Computed values

Crystal; System; Method; Remark; Result
the reaction HCOOH* → HCO* + OH* on Ru(0001) precovered with 11.8 F per nm²; 1.02 nm² cell; rev-vdW-DF2; not checked against measurements; reaction energy at infinite separation of the adsorbed species 1.58 eV
the reaction Al(CH3CH(CH2)CH3)(Me-amd)* → Al(Me-amd)* + CH3CH(CH2)CH3* on Al-terminated Ni2Al3(10-11); Me-amd: N,N'-dimethylacetamidinate; optB88-vdW//rev-vdW-DF2; this method puts whole depositions too far uphill; reaction energy at infinite separation of the adsorbed species 0.28 eV
Ta3N5 glass; reaction Ta-N + HBr → Ta-Br + H-N of one molecule with one Ta-N bond, avg. over 3 typical bond sites; rev-vdW-DF2 on r²SCAN+rVV10 geometries; "the same calculation in r2SCAN+rVV10 missed its lab check on reaction energies; a learned potential made the glass; the search is unsure in glasses with a metal; many such bonds gave no path; at some sites the attacked bond doesn't fully break; the energy may include a settling of the glass; at some sites the energy may include a settling of the glass"; energy of reaction from the separated gas molecule and glass, negative when energetically favored 2.19 eV
bare a-HfO2; etch step SF4(g) → 2 F (each on 1 Hf) + SF2 (on 1 O), with the surface's O-Hf formed, and Hf-O and Hf-O parted (SF4 breaking its S-F bond), A = 1.19 nm² per surface cell; HSE06-D3(BJ)//r²SCAN+rVV10; "not checked against measurements; one patch of a glass that a learned potential made"; reaction energy referenced to the separated reactants -3.54 eV
SiH4* → SiH3* + H* on Co/Si-terminated CoSi(100) with 1.9 (Cp) per nm² already adsorbed; lateral cell area: 1.56 nm²; r²SCAN+rVV10//rev-vdW-DF2; "not checked against measurements; the slab's lower magnetic state isn't used"; reaction energy at infinite separation of the adsorbed species -0.50 eV
Al2SiO5 glass; reaction Al-O + H2 → Al-H + H-O of one molecule with one Al-O bond, for one representative 1.76 Å Al–O bond, attacked Al coordinated by 4 O, leaving O by 3 Al, at 114° and 128° to the breaking bond; PBE0-D3(BJ) on r²SCAN+rVV10 geometries; "the same calculation in r2SCAN+rVV10 missed its lab check on reaction energies; a learned potential made the glass; the search is unsure in glasses with a metal; the attacked bond doesn't fully break"; energy of reaction from the separated gas molecule and glass, negative when energetically favored 1.95 eV
SiH3Cl* → SiH2Cl* + H* on δ-Ni2Si(100) (b < a < c), Ni-terminated, 5.7 Cl nm⁻² precoverage; lateral cell area: 1.05 nm²; optB88-vdW//rev-vdW-DF2; "not checked against measurements; the layer rearranges into a higher form than its reference, and a lower one may exist"; reaction energy at infinite separation of the adsorbed species -0.24 eV
surface reaction N2H4(ads) → 2 NH2(ads) on Ir(111) with 1.9 preadsorbed Cp ligands per nm²; lateral cell area: 1.61 nm²; r²SCAN+rVV10//rev-vdW-DF2; "not checked against measurements; the layer rearranges into a lower form than its reference; the layer has a lower arrangement that the search missed"; reaction energy at infinite separation of the adsorbed species -1.04 eV
Ge-terminated Si(001)-2×1, otherwise clean; "reaction SnH2* → SnH* + H* (decomposition of an adsorbed fragment; the group's H moves to a surface Ge atom that is bonded to its site) bridging neighbouring atoms of two dimers in one row (Ge and Ge), lateral cell size 2.36 nm²"; RPBE//r²SCAN+rVV10; "not checked against measurements; the reference surface relaxed to a lower form"; "ΔE_rxn (product minus reactant energy) -0.27 eV; reaction energy (to the product, at the best site found) -0.59 eV"
*CCHC(O)O → *CCHCO + *O over Pt(111); -; RPBE//rev-vdW-DF2; not checked against measurements; reaction energy at infinite separation of the adsorbed species 0.54 eV
the reaction C2H6* → C2H5* + H* on Si-terminated HfSi(210) (axes b < c < a); -; RPBE//rev-vdW-DF2; not checked against measurements; reaction energy at infinite separation of the adsorbed species 0.87 eV
Ge(001) 2×1 surface without co-adsorbates; "reaction Si2H5* → SiH(SiH3)* + H* (decomposition of an adsorbed fragment; the group's H moves to a surface Ge atom that is bonded to its site, and its Si atom bonds to a surface Ge atom that is bonded to its site) at neighbouring atoms of two dimers in one row (Ge-Si2H5 and Ge-H), lateral cell area of 2.56 nm²"; RPBE//r²SCAN+rVV10; not checked against measurements; reaction energy to the product at the most stable site found 0.29 eV
GeS2 glass; reaction S-S + CH3OH → S-OCH3 + H-S of one molecule with one S-S bond, at one typical 2.05 Å bond, attacked S bonded to 1 S and 1 Ge, leaving S bonded to 1 S and 1 Ge at 93° to the bond; rev-vdW-DF2 on r²SCAN+rVV10 geometries; "the same calculation in r2SCAN+rVV10 missed its lab check on reaction energies; a learned potential made the glass"; energy of reaction from the separated gas molecule and glass, negative when energetically favored 0.75 eV
SiBrI* dissociation into SiBr* + I* on ScSi(010) (Sc/Si termination, c < a < b setting); -; optB88-vdW//rev-vdW-DF2; "not checked against measurements; an adsorbate has partly split"; reaction energy at infinite separation of the adsorbed species -1.67 eV
AlN(10-10), with one NH2 on each top Al and one H on each top N; "reaction N-AlCl2* + NH3 + NH3 → N-AlCl(NH2)* + NH3·HCl (co-reactant's ligand exchange; following N-H* + AlCl3 → N-AlCl2* + HCl; the grafted Al is bonded to one N and two NH2 of the surface), 0.93 nm² cell"; r²SCAN+rVV10; "not checked against measurements; other bonds change too"; pre-desorption reaction energy E_rxn (vs. separated reactants) -0.56 eV
a-Si:H with 10 at.% H (H12Si108 model); reaction Si-Si + HBr → Si-Br + H-Si of one molecule with one Si-Si bond, at one 2.43 Å bond picked for a low product, with the attacked Si bonded to 4 Si, and the leaving Si to 4 Si at angles of 62°, 91° and 119° to the bond; r²SCAN on r²SCAN+rVV10 geometries; "the same calculation in r2SCAN+rVV10 missed its lab check on reaction energies; a learned potential made the glass; some cells of the glass have a lower form; the molecule falls apart with no barrier"; energy of reaction from the separated gas molecule and glass, negative when energetically favored -1.28 eV